PBEsol run on AgIn2 in Fm-3m finished: single-crystal elastic constant C44 = 20.33 GPa, VRH Poisson's ratio = 0.364, polycrystalline P-wave velocity = 3.195 km s⁻¹, transverse elastic wave velocity in the polycrystal = 1.476 km s⁻¹, θD from the mean sound velocity = 172.7 K